Computed values

1. orthorhombic Sr4Cr2InO9 [No. 42]: PBE+U max. atomic spin moment ms 2.530 μ_B
2. Se [P3121]: HSE calculated E_gap 1.07 eV [lab value: band gap 1.8 eV (grey (trigonal))]